First-principles data

molybdenum at the (10-12)[1-210] symmetric tilt grain boundary in hcp ruthenium, area per solute atom of 0.69 nm² by RPBE (remark: only its sign in r2SCAN was checked against measurements) -> free-surface minus interface segregation energy per solute atom (Rice-Wang, negative = embrittling), with the solute at its as-cleaved surface site 0.10 eV
Cl substituting for Si at the coincidence interface of B20 CoSi(001) with bcc Ta(110), one impurity atom per 1.15 nm², near-coincidence match of 6:15 surface cells, in-plane rotation 1°, misfit accommodated by straining the tantalum 2.7% and -3.2% by DFT (r2SCAN) (remark: this method missed its lab check; an idealized interface, with no sites tried inside the Ta; the host has moments that may be an artifact; the interface was relaxed in a higher electronic state; the conductor would break within itself first) -> effect of solute on work of separation, per solute atom, Rice-Wang (positive = cohesion-enhancing, negative = embrittling), CoSi-side fracture surface carrying the solute -2.64 eV, change in work of separation per unit area, solute on the CoSi fracture surface -0.37 J m-2
Cl segregated to the coincidence interface between Ir(111) and Ti(0001), one impurity atom per 1.02 nm², near-coincidence match of 16:13 surface cells, in-plane rotation 13.9°, misfit accommodated by straining the titanium 2.7% and 2.7% by DFT (r2SCAN) (remark: this method missed its lab check; an idealized interface, with no sites tried inside the Ti; the interface's composition is only metastable; a lower structure may exist; a lower, rearranged form isn't counted; the conductor would break within itself first) -> change in Griffith work of interfacial separation per solute atom (Rice-Wang, negative if embrittling), solute on the titanium fracture surface -6.21 eV, ΔW_sep (solute on the Ti fracture surface) -0.97 J m-2
Mn on the Si site at the (110) twin boundary in MnP-type NiSi, area per solute atom of 0.68 nm² by DFT (r2SCAN) (remark: not checked against measurements; the fracture surfaces are metastable) -> change in Griffith work of interfacial separation per solute atom (Rice-Wang, negative if embrittling), solute at the energetically preferred site on either fracture surface -0.17 eV, change in ideal work of separation per area, solute in its most stable free-surface site on either side -0.04 J m-2, surface segregation energy from a substitutional site in bulk NiSi, solute at its most stable site on either fracture surface (negative if bound) -0.88 eV
C at a Σ = 13 (320)[001] symmetric tilt GB in face-centred cubic Cu, area per solute atom of 0.69 nm² by DFT (PBEsol) (remark: only its sign in r2SCAN was checked against measurements) -> change in Griffith work of interfacial separation per solute atom (Rice-Wang, negative if embrittling), solute at the energetically preferred site on either fracture surface -0.01 eV
interstitial O at the Si-terminated CoSi2(111) ∥ N-terminated WC-prototype TaN(0001) coincidence interface, one solute per 0.86 nm² of interface, lattice-matched at 7:12 surface cells with a 10.9° twist, mismatch strain of -2.2% and -2.2% taken up by TaN by RPBE (remark: the same calculation in r2SCAN missed its lab check; an idealized interface, with no sites tried inside the TaN; a lower structure may exist; the clean interface may be only metastable; the fracture surfaces are metastable; a lower, rearranged form isn't counted; the conductor would break within itself first) -> effect of solute on work of separation, per solute atom, Rice-Wang (positive = cohesion-enhancing, negative = embrittling), TaN-side fracture surface carrying the solute -1.25 eV
N on an interstitial site at the (011) twin boundary in C54-structured TiSi2, one impurity atom per 1.13 nm², a being the shortest cell edge and c the longest by DFT (PBEsol) (remark: not checked against measurements; the fracture surfaces are metastable) -> change in Griffith work of interfacial separation per solute atom (Rice-Wang, negative if embrittling), solute at the energetically preferred site on either fracture surface -2.48 eV
H at the Σ9 (221)[1-10] symmetric tilt grain boundary in bcc Mo, one solute atom per 0.89 nm² by DFT (PBEsol) (remark: only its sign in r2SCAN was checked against measurements) -> change in Griffith work of interfacial separation per solute atom (Rice-Wang, negative if embrittling), solute at the energetically preferred site on either fracture surface -0.41 eV
interstitial N at the coincidence interface of Al3Sc(111) with Ru(0001), one solute atom per 0.87 nm², matched at 3:13 surface cells, rotated by 16.1°, Ru strained by 2.7% and 2.7% by RPBE (remark: the same calculation in r2SCAN missed its lab check; an idealized interface, with no sites tried inside the Ru; the conductor would break within itself first) -> change in Griffith work of interfacial separation per solute atom (Rice-Wang, negative if embrittling), solute on the ruthenium fracture surface -0.29 eV
Si in place of Al at the Al3Sc(111) / TaN(0001) (WC-type, Ta-terminated) coincidence interface, one solute per 0.87 nm² of interface, lattice-matched at 1:4 surface cells with a 0° twist, mismatch strain of -1.6% and -1.6% taken up by TaN by DFT (PBEsol) (remark: the same calculation in r2SCAN missed its lab check; an idealized interface, with no sites tried inside the TaN; the conductor would break within itself first) -> effect of solute on work of separation, per solute atom, Rice-Wang (positive = cohesion-enhancing, negative = embrittling), TaN-side fracture surface carrying the solute 0.72 eV
Cu on the Ni sublattice at the Σ7 (321)[-111] symmetric tilt GB of CsCl-ordered NiAl, area per solute atom of 0.92 nm² by DFT (r2SCAN) (remark: not checked against measurements) -> change in Griffith work of interfacial separation per solute atom (Rice-Wang, negative if embrittling), solute at the energetically preferred site on either fracture surface -0.21 eV, change in ideal work of separation per area, solute in its most stable free-surface site on either side -0.04 J m-2, surface segregation energy from a substitutional site in bulk NiAl, solute at its most stable site on either fracture surface (negative if bound) -0.49 eV
interstitial B at the coincidence interface of Si-terminated CoSi2(111) with β-Si3N4(0001), one solute per 0.49 nm² of interface, lattice-matched at 4:1 surface cells with a 0° twist, mismatch strain of -1.2% and -1.2% taken up by Si3N4 by RPBE (remark: the same calculation in r2SCAN missed its lab check; an idealized interface, with no sites tried inside the Si3N4; the fracture surfaces are metastable) -> effect of solute on work of separation, per solute atom, Rice-Wang (positive = cohesion-enhancing, negative = embrittling), CoSi2-side fracture surface carrying the solute -0.39 eV
Cl at the CSL interface of Cu(111) with two graphene layers, 1 solute atom/0.66 nm², supercell matching 12:13 surface cells, rotation θ = 16.1°, ε(graphene) = -1.5%, -1.5% by r²SCAN+rVV10 (remark: the same calculation in r2SCAN missed its lab check; an idealized interface, with no sites tried inside the graphene) -> Rice-Wang work-of-separation change ΔW_sep per segregated atom ending up on the exposed graphene (positive if strengthening) 1.27 eV, change in the work of separation per area (solute on the graphene fracture surface) 0.31 J/m²
Al substituting for Co at the Σ9 (221)[1-10] symmetric tilt grain boundary in fluorite CoSi2, area per solute atom of 1.27 nm² by DFT (r2SCAN) (remark: not checked against measurements; the fracture surfaces are metastable) -> free-surface minus interface segregation energy per solute atom (Rice-Wang, negative = embrittling), with the solute at its as-cleaved surface site -0.67 eV, ΔW_sep (solute at its as-cleaved surface site) -0.08 J m-2, surface segregation energy from a substitutional site in bulk CoSi2, solute left at its as-cleaved site (negative if bound) -1.48 eV
S substituting for Al at the Σ5 (310)[001] symmetric tilt grain boundary in CsCl-type IrAl, one solute atom per 0.85 nm² by DFT (PBEsol) (remark: not checked against measurements) -> change in Griffith work of interfacial separation per solute atom (Rice-Wang, negative if embrittling), solute at the energetically preferred site on either fracture surface -1.75 eV
S at the Σ11 (113)[1-10] symmetric tilt grain boundary of fcc Ir, area per solute atom of 0.86 nm² by DFT (r2SCAN) (remark: only its sign was checked against measurements) -> change in Griffith work of interfacial separation per solute atom (Rice-Wang, negative if embrittling), solute at the energetically preferred site on either fracture surface -4.09 eV, change in ideal work of separation per area, solute in its most stable free-surface site on either side -0.76 J m-2
S substituting for Ti at the coincidence interface of C54 TiSi2(001) with Ta-terminated WC-type TaN(0001), solute density one per 1.38 nm², 7:19 coincidence cell, 4.2° rotation, TaN strained by -1.2% and -1.8%, cell setting with a shortest and c longest by DFT (PBEsol) (remark: the same calculation in r2SCAN missed its lab check; an idealized interface, with no sites tried inside the TaN; the conductor would break within itself first) -> effect of solute on work of separation, per solute atom, Rice-Wang (positive = cohesion-enhancing, negative = embrittling), TaN-side fracture surface carrying the solute -3.71 eV
interstitial O segregated to the (103)[010] STGB of C11b-structured WSi2, area per solute atom of 1.00 nm² by DFT (r2SCAN) (remark: not checked against measurements) -> change in Griffith work of interfacial separation per solute atom (Rice-Wang, negative if embrittling), solute at the energetically preferred site on either fracture surface -3.45 eV, change in ideal work of separation per area, solute in its most stable free-surface site on either side -0.56 J m-2, fracture-surface segregation energy, lowest over the sites of both surfaces, relative to interstitial solute in bulk WSi2 (negative = attractive) -5.00 eV
As substituting for Si at the coincidence interface of C54 TiSi2(001) with two sheets of graphene, one solute atom per 0.59 nm², matched at 1:4 surface cells, rotated by 0.1°, graphene strained by -2.8% and -3.4%, with a the shortest axis and c the longest by RPBE+D4 (remark: the same calculation in r2SCAN missed its lab check; an idealized interface, with no sites tried inside the graphene) -> effect of solute on work of separation, per solute atom, Rice-Wang (positive = cohesion-enhancing, negative = embrittling), TiSi2-side fracture surface carrying the solute 0.15 eV
Si substituting for Cu at the metastable form of the coincidence interface of Al-terminated θ-CuAl2(001) with Ta-terminated WC-type TaN(0001), one solute atom per 1.08 nm², matched at 3:15 surface cells, rotated by 15°, TaN strained by 0.1% and -3.7% by DFT (PBEsol) (remark: the same calculation in r2SCAN missed its lab check; an idealized interface, with no sites tried inside the TaN; the clean interface may be only metastable; the fracture surfaces are metastable; a lower, rearranged form isn't counted; the conductor would break within itself first) -> effect of solute on work of separation, per solute atom, Rice-Wang (positive = cohesion-enhancing, negative = embrittling), CuAl2-side fracture surface carrying the solute 0.34 eV
interstitial O at the coincidence interface of NiAl(110) with two sheets of graphene, 1 solute atom/1.04 nm², supercell matching 9:20 surface cells, rotation θ = 30°, ε(graphene) = 0.8%, -1.2% by RPBE+D4 (remark: the same calculation in r2SCAN missed its lab check; an idealized interface, with no sites tried inside the graphene) -> Rice-Wang work-of-separation change ΔW_sep per segregated atom ending up on the exposed graphene (positive if strengthening) 4.01 eV
interstitial B at the RuAl(110)/Ta-terminated WC-type TaN(0001) interface, one solute per 1.51 nm² of interface, lattice-matched at 6:10 surface cells with a 24.7° twist, mismatch strain of 1.6% and -0.5% taken up by TaN by DFT (PBEsol) (remark: the same calculation in r2SCAN missed its lab check; an idealized interface, with no sites tried inside the TaN; the conductor would break within itself first) -> effect of solute on work of separation, per solute atom, Rice-Wang (positive = cohesion-enhancing, negative = embrittling), TaN-side fracture surface carrying the solute 0.13 eV
substitutional Cl at the Al site of the Σ5 (310)[001] symmetric tilt grain boundary in CsCl-type RhAl, area per solute atom of 0.84 nm² by RPBE (remark: not checked against measurements) -> change in Griffith work of interfacial separation per solute atom (Rice-Wang, negative if embrittling), solute at the energetically preferred site on either fracture surface -3.42 eV
O at the coincidence interface of Mo(001) with TiN(001), one solute atom per 0.79 nm², matched at 8:9 surface cells, rotated by 45°, TiN strained by -0.7% and -0.7% by DFT (PBEsol) (remark: the same calculation in r2SCAN missed its lab check; an idealized interface, with no sites tried inside the TiN) -> change in Griffith work of interfacial separation per solute atom (Rice-Wang, negative if embrittling), solute on the molybdenum fracture surface -1.79 eV